| compound | space group | theory | mean atomic volume [Å³/atom] |
|---|---|---|---|
| Mo3WN2 | Pmm2 | r²SCAN | 12 |
| Ti6Al2N | P-3m1 | HSE12s | 15 |
| HfTi2SnC4 | P3m1 | r²SCAN | 14 |
| Pd5PtCu2 | I4/mmm | r²SCAN | 14 |